Computed values

* LaPd3Se4 (Pm-3n): optB88-vdW (remark: doubtful: it includes the strain energy of another functional's geometry) formation energy -0.83 eV per atom
* Cs4SnPb3Br12 (Im-3m, #229): LAK formation energy -1.62 eV per atom